Computed values

Mg7Sn in P-6m2 by DFT-PBEsol (remark: doubtful: the k-mesh, or the interpolation on it, may be too coarse) => density of electronic states g(E) within roughly 0.2 eV on either side of the Fermi level 0.458 states/eV per atom
CdCu in P-6m2 by DFT (r2SCAN) => density of electronic states g(E) within roughly 0.2 eV on either side of the Fermi level 0.304 states/eV per atom, mean Fermi speed 12.10 10⁵ m/s
VGe2 in P6222, on the lattice of TiGe2 by hybrid DFT (HSE06) => density of electronic states g(E) within roughly 0.2 eV on either side of the Fermi level 0.167 states/eV per atom
cadmium(II) selenide (CdSe) in Fm-3m, (110) in-plane biaxial strain of -2.4% by AM05 => density of electronic states g(E) within roughly 0.2 eV on either side of the Fermi level 0.282 states/eV per atom, mean Fermi speed 4.248 10⁵ m/s, energy difference ΔE with respect to the unstrained lattice 9.977 meV atom⁻¹, avg. in-plane stress (+ = tension) -2.914 GPa
InBSb2 in P-4m2, +2% uniaxial strain along [100] by TM => density of electronic states g(E) within roughly 0.2 eV on either side of the Fermi level 0.144 states/eV per atom, energy difference ΔE with respect to the unstrained lattice 1.212 meV atom⁻¹, uniaxial stress (tension positive) 0.871 GPa
SrAgZnSi2 in I-4m2 by HSE12s => density of electronic states g(E) within roughly 0.2 eV on either side of the Fermi level 0.180 states/eV per atom, G_VRH 52.18 GPa, VRH-averaged elastic modulus E 125.2 GPa, c11 133.3 GPa, c12 28.95 GPa, c13 40.17 GPa
C15 LaRh2 in Fd-3m by DFT (r2SCAN) => density of electronic states g(E) within roughly 0.2 eV on either side of the Fermi level 0.469 states/eV per atom
Sc2TiS4 in Cmmm, on the lattice of Sc2HfS4 by WC => density of electronic states g(E) within roughly 0.2 eV on either side of the Fermi level 0.594 states/eV per atom, DOS spin polarization near E_F 34.23 %, largest local spin magnetic moment μ_spin 0.521 μB
Ge3C in R-3m, +2.4% equibiaxial strain in (0001), other strain components zero by HISS => density of electronic states g(E) within roughly 0.2 eV on either side of the Fermi level 0.050 states/eV per atom, energy difference ΔE with respect to the unstrained lattice 15.44 meV atom⁻¹, avg. in-plane stress (+ = tension) 5.794 GPa
TaRu3Al2 in P4/mmm, constrained to the TaRu3In2 lattice by DFT (LDA) => density of electronic states g(E) within roughly 0.2 eV on either side of the Fermi level 0.438 states/eV per atom
TiAgInSn in Pmmm, constrained to the ZrAgInSn lattice by DFT-PBEsol => density of electronic states g(E) within roughly 0.2 eV on either side of the Fermi level 0.551 states/eV per atom, mean Fermi speed 4.215 10⁵ m/s, orientationally averaged unscreened plasma frequency 4.388 eV, orientation-averaged ρλ product 14.78 10⁻¹⁶ Ω m²
Ta4WV in P4/mmm by DFT (r2SCAN) => density of electronic states g(E) within roughly 0.2 eV on either side of the Fermi level 1.171 states/eV per atom, orientationally averaged unscreened plasma frequency 6.552 eV, intraband plasma frequency ω_p (E ∥ ab) 7.229 eV, intraband plasma energy for polarisation parallel to the c axis 4.924 eV, orientation-averaged ρλ product 6.051 10⁻¹⁶ Ω m², in-plane ρ_0 × λ (⊥ c) 4.827 10⁻¹⁶ Ω m²
PdMn7 in Fm-3m, (001) in-plane biaxial strain of -2% by MVS (remark: doubtful) => density of electronic states g(E) within roughly 0.2 eV on either side of the Fermi level 0.868 states/eV per atom, DOS spin polarization near E_F -6.80 %, largest local spin magnetic moment μ_spin 3.236 μB
Ag3Cu in P63/mmc, constrained to the Pt3Cu lattice by r2SCAN+rVV10 => density of electronic states g(E) within roughly 0.2 eV on either side of the Fermi level 0.298 states/eV per atom
Ta5Pd2 in I4/mmm by DFT (LDA) => density of electronic states g(E) within roughly 0.2 eV on either side of the Fermi level 0.839 states/eV per atom
Ti2TaZrN4 in I4/mmm by hybrid DFT (HSE06) => density of electronic states g(E) within roughly 0.2 eV on either side of the Fermi level 0.352 states/eV per atom
AlNiP in P-6m2, constrained to the MgNiP lattice by DFT (LDA) => density of electronic states g(E) within roughly 0.2 eV on either side of the Fermi level 0.424 states/eV per atom, mean Fermi speed 7.375 10⁵ m/s, largest local spin magnetic moment μ_spin 0.000 μB
Ti2GaN in R-3m, under an applied pressure of 20 GPa by DFT-PBEsol => density of electronic states g(E) within roughly 0.2 eV on either side of the Fermi level 0.340 states/eV per atom, mean Fermi speed 3.903 10⁵ m/s
Pt7Ni in Fm-3m by DFT (r2SCAN) => density of electronic states g(E) within roughly 0.2 eV on either side of the Fermi level 1.377 states/eV per atom, DOS spin polarization near E_F -32.78 %, largest local spin magnetic moment μ_spin 1.139 μB
In2AsN in P4/mmm by DFT-PBEsol => density of electronic states g(E) within roughly 0.2 eV on either side of the Fermi level 0.460 states/eV per atom, mean Fermi speed 5.383 10⁵ m/s
Mn2Ge in P63/mmc by HISS => density of electronic states g(E) within roughly 0.2 eV on either side of the Fermi level 0.460 states/eV per atom, DOS spin polarization near E_F -39.02 %, largest local spin magnetic moment μ_spin 4.504 μB
Zr6WPt in I4/mmm, under an applied pressure of 1.5 GPa by DFT (r2SCAN) => density of electronic states g(E) within roughly 0.2 eV on either side of the Fermi level 1.014 states/eV per atom
scandium monotelluride (ScTe) in P63/mmc by r2SCAN+SOC => density of electronic states g(E) within roughly 0.2 eV on either side of the Fermi level 0.596 states/eV per atom
Ti4GaN2S in P-6m2, on the lattice of Ti4GaC2S by hybrid DFT (HSE06) => density of electronic states g(E) within roughly 0.2 eV on either side of the Fermi level 0.414 states/eV per atom